## CsPbCl2Br (100) (P4/mbm, No. 127), 7.7 Å thick layer
SCAN+rVV10 results
electron affinity: 3.18 eV

## Sb2S3, neutral Sb-on-S antisite (2-fold site) in a sheet, 30-atom cell
GGA-PBEsol results
remark: doubtful
electron affinity: 4.81 eV